Calculated properties

rock-salt MgO supercell with 4 of its 16 Mg atoms replaced by Be, disorder represented by one quasirandom cell (P1), (111) film with both in-plane strains at 0%; LDA (remark: not checked against measurements; for one orientation of the dopants); energy of the strained cell relative to the stress-free cell 0.0 meV per formula unit; avg. in-plane stress (tensile +, compressive −) 0.0 GPa
anatase-phase TiO2, (112) film, +0.5% epitaxial strain, C2/c structure; r2SCAN+rVV10 (remark: not checked against measurements); energy of the strained cell relative to the stress-free cell 1.4 meV per formula unit; avg. in-plane stress (tensile +, compressive −) 1.2 GPa
LaLuO3 (perovskite), (001) film, +1% epitaxial strain, P21/m structure; LDA (remark: not checked against measurements); energy of the strained cell relative to the stress-free cell 12.2 meV per formula unit; avg. in-plane stress (tensile +, compressive −) 2.8 GPa
Ruddlesden-Popper Sr5Ti4O13, (001) film at +2% biaxial strain, space group Cmc21; LDA (remark: not checked against measurements); energy of the strained cell relative to the stress-free cell 173.4 meV per formula unit; avg. in-plane stress (tensile +, compressive −) 4.8 GPa
anatase (TiO2)_8 containing 1 substitutional Hf at Ti positions, (101) film, 0% epitaxial strain, P-42m structure; LDA (remark: not checked against measurements); energy of the strained cell relative to the stress-free cell 0.0 meV per formula unit; avg. in-plane stress (tensile +, compressive −) 0.0 GPa
rutile TiO2 with 2 Y for Ti and 1 O vacancy in 8 formula units, lowest arrangement found, (110) film at 0% biaxial strain, space group Imm2; PBEsol (remark: not checked against measurements; for one orientation of the dopants); energy of the strained cell relative to the stress-free cell 0.0 meV per formula unit; avg. in-plane stress (tensile +, compressive −) 0.0 GPa
rutile TiO2 with 2 Ti replaced by Al and 1 oxygen vacancy in a supercell of 8 formula units, lowest arrangement found, (101) film strained 50% of the way to the lattice of RuO2, space group P1; LDA (remark: not checked against measurements); energy of the strained cell relative to the stress-free cell 0.9 meV per formula unit; avg. in-plane stress (tensile +, compressive −) -0.9 GPa; strain applied to the film plane via the basal-plane lattice parameter (tension positive) -0.82 %; in-plane misfit strain from the c lattice constant (tensile positive) 2.57 %
rutile-type TiO2 with 1 Zr substituted for Ti per 8 formula units, (110) film, 0% epitaxial strain, C2/m structure; PBEsol (remark: not checked against measurements; for one orientation of the dopants); energy of the strained cell relative to the stress-free cell 0.0 meV per formula unit; avg. in-plane stress (tensile +, compressive −) 0.0 GPa